Simulation summary

Mg4Pt3H2 in I4/mmm, #139 | r²SCAN | magnetic moment: 0.00 μ_B/atom
Pt2In3 in P63/mmc, #194 | r²SCAN | magnetic moment: 0.00 μ_B/atom
LiMnBi in P4/nmm, #129 | r2SCAN+rVV10 | magnetic moment: 0.00 μ_B/atom
CrSi2O5(OH) in C2, #5 | r2SCAN+U | magnetic moment: 0.00 μ_B/atom
HfCl2 in R3m | r2SCAN+rVV10 | magnetic moment: 0.00 μ_B/atom
Ca2ZnMn3N4 in P3m1, #156 | r2SCAN+rVV10 | magnetic moment: 0.00 μ_B/atom
EuMgPd in Pnma | r²SCAN | magnetic moment: 2.37 μ_B/atom
Mn3O4F in C2/c | r2SCAN+U | magnetic moment: 0.00 μ_B/atom
Ca3S2Br2 in R-3m | vdW-DF-cx | magnetic moment: 0.00 μ_B/atom
Gd8O8Br3 in C2/m, #12 | r2SCAN+rVV10 | magnetic moment: 0.00 μ_B/atom
NaNbN2 in R-3m | GGA-PBE | magnetic moment: 0.00 μ_B/atom
ZrNb3 in Cmme, #67 | r²SCAN | magnetic moment: 0.00 μ_B/atom
CsKMgPb in P4/nmm, #129 | r²SCAN | magnetic moment: 0.00 μ_B/atom
Sr(OH)2·H2O in Pm | r2SCAN+rVV10 | magnetic moment: 0.00 μ_B/atom
Ta3WC4 in Pm-3m, #221 | r²SCAN | magnetic moment: 0.00 μ_B/atom
Be4AlPS4 in Imm2, #44 | GGA-PBE | magnetic moment: 0.00 μ_B/atom